DFT results

(2×1)-reconstructed Si(100) surface with one NH<sub>2</sub>/H pair on every dimer and all NH<sub>2</sub> on the same side of the row, etch step (*Si)2(*SiH)Si(NH2) + HF(g) → (*Si)(*SiH)SiF(NH2) + *SiH (HF breaking the Si-Si back bond), 1.18 nm² surface cell by r2SCAN+rVV10 -> vibrational zero-point correction to ΔE‡ with respect to the pre-reaction adsorption complex -0.17 eV, ZPE correction to the transition-state energy relative to the separated reactants -0.07 eV, ZPE correction to the reactant adsorption energy 0.1 eV, vibrational zero-point correction to the product energy with respect to the infinitely separated reactants 0.03 eV